At the r2SCAN level, an In atom (neighbours O at 2.09, 2.17, 2.19, 2.32, 2.34 and 2.38 Å; nearest metal Ga at 2.99 Å; 5.09 Å from the defect) at an O vacancy holding one H (charge 0; as H on metal; the missing O was bonded to 2 In and 1 Zn; nearest metals Zn at 1.7 Å, In at 2.3 Å, In at 2.4 Å, Ga at 3.2 Å and Ga at 3.7 Å) in InGaZnO₄ (amorphous, low density, 4.75 g/cm³) (remark: a learned potential made the glass; this form is never the stable one in HSE06) shows a s-channel spin population in the atom's projector augmented-wave sphere of 0.005 electrons, a n_p↑ − n_p↓ within the atomic PAW sphere of 0.004 electrons and an on-site d spin population (PAW sphere) of 0.001 electrons.